Simulation summary

We ran HSE06 hybrid DFT on V_Ba[0] (site 2 of 2) in TaSc2Ba3O9 (P-3m1, #164) (supercell size: 30 atoms) and found that its density of states within about 0.4 eV of the Fermi level is 0.525 states/eV per atom.